compound, space group, system, theory, remark, result
Ta₄NiCo, "I422, tetragonal", uniaxial [001] strain of +0.5%, GGA-PBEsol, -, mean density of states in a window of roughly ±0.2 eV centred on EF 0.939 states/eV per atom; E(ε) − E(0) 0.397 meV per atom; stress along the uniaxial loading direction (positive for tension) 1.615 GPa
HgAl₄As₄Se, "R3m, rhombohedral", -, r²SCAN, -, average electron effective mass 0.13 m₀
RbHPo, "Amm2, orthorhombic", -, GGA-PBEsol, -, volume per atom 32.6 Å³/atom
ZrNbSi₂O₇, "C2, monoclinic", -, r²SCAN, "doubtful: the cells may be in different spin or electronic states, so their differences needn't come from the stated change", volume per atom 11.9 Å³/atom
Sc₃Sb₂Se, "Immm, orthorhombic", -, vdW-DF-cx, doubtful: it includes the strain energy of another functional's geometry, formation energy per atom -1.22 eV/atom
Li₂BiSbS₄, "P2/m, monoclinic", -, r²SCAN+D3(BJ), -, computed minimum direct band gap 1.397 eV
Pd3Hg, I4/mmm, -, vdW-DF, -, volume per atom 17.7 Å³/atom
In₂Al₂P₃As, "P-4m2, tetragonal", -, r²SCAN, -, density ρ 3.972 g cm⁻³; mean distance to the closest neighbouring atom 2.461 Å; lattice parameter a 4.050 Å; cell parameter along the c axis 11.50 Å; average of the 4 shortest interatomic distances from the Al site 2.404 Å